DFT results

rev-vdW-DF2 run on Co(CO)4 adsorbed on Co/Si-terminated CoSi(100) precovered with 12.8 H per nm², 1.17 nm² cell (remark: this method missed its lab check on clean surfaces; the layer rearranges into a higher form than its reference, and a lower one may exist; it may split as it lands) finished: adsorbate binding energy (negative = attractive) = -1.44 eV
rev-vdW-DF2//r2SCAN+rVV10 run on SiMe3(NMe2) adsorbed on bare α-Al2O3(1-102), not dissociated, surface concentration 0.82E14 cm-2 (remark: not checked against measurements) finished: electronic adsorption energy ΔE_ads, exothermic negative = -1.54 eV
r2SCAN+rVV10//rev-vdW-DF2 run on Si-terminated HfSi(210) slab with SiCl2 adsorbed (bulk axes b < c < a) (remark: the same calculation in rev-vdW-DF2 missed its lab check) finished: adsorbate binding energy (negative = attractive) = -2.86 eV, formation energy referenced to gas-phase HCl, SiH4 and H2 = -2.77 eV
RPBE-D3//r2SCAN+rVV10 run on CO adsorbed on fluorinated anatase TiO2(001), with 4.7 terminal F per nm², coverage 0.78 per nm², intact (remark: not checked against measurements; the real surface's reconstruction is left out) finished: electronic adsorption energy ΔE_ads, exothermic negative = -0.01 eV
RPBE-D3//r2SCAN+rVV10 run on aniline adsorbed on bare tetragonal SrTiO3(001), SrO-ended, not dissociated, surface concentration 0.83E14 cm-2 (remark: the real surface's reconstruction is left out) finished: electronic adsorption energy ΔE_ads, exothermic negative = -0.89 eV
r2SCAN+rVV10 run on acetylacetone (enol) adsorbed on amorphous Ta2O5 with 4.7 OH per nm², not dissociated, surface concentration 0.79E14 cm-2 (remark: not checked against measurements; one small patch, and a learned potential made the glass; the surface is metastable, as it has a lower form) finished: electronic adsorption energy ΔE_ads, exothermic negative = -1.36 eV
r2SCAN+rVV10 run on NMe3 adsorbed on Si(111), with one H on each top Si atom, not dissociated, surface concentration 0.87E14 cm-2 (remark: not checked against measurements) finished: electronic adsorption energy ΔE_ads, exothermic negative = -0.30 eV
ωB97M-V//r2SCAN+rVV10 run on Zr(NEtMe)4 adsorbed on GaN(0001), with NH2 on three in four of the top Ga atoms and NH3 on the rest, coverage 0.95 per nm², intact (remark: not checked against measurements; the slab has an unscreened polarization field) finished: electronic adsorption energy ΔE_ads, exothermic negative = -1.05 eV
RPBE//rev-vdW-DF2 run on WCl5* on Si-terminated tetragonal WSi2(112) with H* preadsorbed at 7.2 nm⁻², 1.24 nm² of surface per periodic cell (remark: the same calculation in rev-vdW-DF2 missed its lab check on clean surfaces; the layer rearranges into a higher form than its reference, and a lower one may exist) finished: adsorbate binding energy (negative = attractive) = 0.01 eV, weakening of adsorption relative to the clean surface (positive if weaker) = 1.33 eV
RPBE//rev-vdW-DF2 run on adsorbed CH3CH2I on Rh(111) with preadsorbed I at 5.0 atoms/nm², 1.01 nm² of surface per periodic cell (remark: the same calculation in rev-vdW-DF2 missed its lab check on clean surfaces) finished: adsorbate binding energy (negative = attractive) = 0.56 eV, weakening of adsorption relative to the clean surface (positive if weaker) = 0.87 eV
rev-vdW-DF2//r2SCAN+rVV10 run on Hf(NMe2)4 adsorbed on β-Si3N4(10-10) with 4.5 NH2 and 4.5 NH per nm², not dissociated, surface concentration 0.76E14 cm-2 (remark: not checked against measurements) finished: electronic adsorption energy ΔE_ads, exothermic negative = -0.92 eV
HSE06-D3//r2SCAN+rVV10 run on HNMe2 adsorbed on a free monolayer of MoSe2, not dissociated, surface concentration 0.66E14 cm-2 (remark: not checked against measurements) finished: electronic adsorption energy ΔE_ads, exothermic negative = -0.48 eV